Computed values

Crystal & Space group & Theory & Energy of formation [eV per atom] \\
\hline
Fe$_2$RhSi & #216 & r2SCAN & -0.4 \\
Rh$_5$Pt$_4$ & #139 & r2SCAN & 0.0 \\
KNpVCl$_6$ & #163 & r2SCAN+U+rVV10 & -2.1 \\
CoNiRh & P21/m & r2SCAN & 0.0 \\
YPdZn & P-62m & r2SCAN & -0.8 \\
H$_2$TeCl$_6$ & #15 & r2SCAN+rVV10 & -0.7 \\
Ta$_2$Nb$_4$Si$_5$ & #72 & r2SCAN & -0.6 \\
Sc$_6$CuAl$_5$ & #65 & r2SCAN & -0.4 \\
C$_9$H$_{16}$Cl$_2$NO$_8$Pr & #2 & r2SCAN+rVV10 & -0.9 \\
GdYO$_2$Se & #156 & r2SCAN & -3.4 \\
AgMnIO$_6$ & #149 & r2SCAN & -0.8 \\
BaWN$_3$ & #12 & r2SCAN & -0.8 \\
Ca3Au8Si3 & C2/m & r2SCAN & -0.5 \\
La$_2$I$_2$Cl & #166 & r2SCAN+rVV10 & -1.8 \\
Ca$_8$AuAs$_5$ & #82 & r2SCAN+rVV10 & -1.3 \\
ErRh2Ge2 & I4/mmm & r2SCAN & -0.9 \\
SrAg$_3$Rh$_4$O$_{12}$ & #204 & r2SCAN & -0.9 \\
Ba2ZnSn2 & C2/m & r2SCAN & -0.6 \\
Mn$_2$Pd$_3$Pt$_4$ & #12 & r2SCAN & -0.4 \\
LiTlNpCl6 & P-31c & r2SCAN+U & -1.9 \\
C$_{10}$H$_9$N$_3$O$_2$ & #2 & r2SCAN+rVV10 & 0.0 \\
Pd$_3$Ge$_4$ & #166 & r2SCAN & -0.2 \\
Cd$_2$MnSe$_3$ & #9 & r2SCAN+rVV10 & -0.8 \\
GdZnInSe$_3$ & #63 & r2SCAN+rVV10 & -1.2 \\